| crystal | symmetry | theory | remark | energy of mixing from VSnO4 and TiSnO4 in the Cmmm structure [meV/atom] |
|---|---|---|---|---|
| O8Sn2TiV | Immm | r²SCAN | doubtful: the cell and its end members may not have kept one structure | 6.297 |